Simulation summary

| crystal | space group | case | method | calculated width of the largest electronic gap close to EF [eV] | calculated energy gap between occupied and unoccupied states [eV] |
|---|---|---|---|---|---|
| LiZnBO3 | P-1 | Si incorporated on the B sublattice (Si_{B}) (site 2 of 2), on 1 of 8 sublattice sites | PBEsol | 3.148 | 0.000 |